First-principles data

crystal; symmetry; case; method; remark; result
rhombohedral BaTiO3; R3m; B on Ti's site; hybrid DFT (HSE06); this charge state isn't settled; "shortest B–O bond length, q = +3 1.42 Å; B displacement from the ideal lattice site, charge state +3 0.83 Å; shortest B–O bond length, q = +2 1.42 Å; B displacement from the ideal lattice site, charge state +2 0.75 Å; shortest B–O bond length, q = -1 1.39 Å; B displacement from the ideal lattice site, charge state -1 1.02 Å"
one Ir atom on free-standing graphene with a single C vacancy whose 3 rim atoms are replaced by N; -; where it lands; r²SCAN+rVV10; -; "net atomic charge of Ir from Bader analysis 0.53 e; shortest Ir-N distance 1.94 Å"
pristine copper (111) substrate; -; "C atom (bonded to 3 H and N; one of 6 alike) of intact adsorbed HfCp(NMe2)3, coverage 0.67 per nm²"; PBEsol ΔSCF on r²SCAN+rVV10 geometries; not checked against measurements; C 1s core-electron binding energy shift (ΔCEBE) from C attached to 3 H and one N in gaseous CpHf[N(CH3)2]3, with the surface's pre-adsorption work function φ added -0.47 eV
one Li atom on defect-free freestanding single-layer 1T-PtSe2; -; -; r²SCAN+rVV10; this method missed its lab check; "E_bind at the most favourable binding site, free-atom reference, positive when bound 2.09 eV; energy of the transition state for crossing the sheet, with the free atom as zero -0.22 eV; lowest-energy-site energy with respect to bulk lithium -0.47 eV; energy of the penetration transition state referenced to bulk Li 1.40 eV"